First-principles data

OH-terminated amorphous SiO2 (4.1 OH nm⁻²), MoCl5 adsorbed on a full inhibitor layer of phenylphosphonic acid (bound by PhPO3H2 + OH* → PC6H6O3* + H2O; 3.4 per nm²), cell footprint 1.45 nm² / HSE06-D3(BJ)//r²SCAN+rVV10 (remark: not checked against measurements; one patch of a glass that a learned potential made; the slab has a lower form) / molecular adsorption energy (negative if bound) -0.76 eV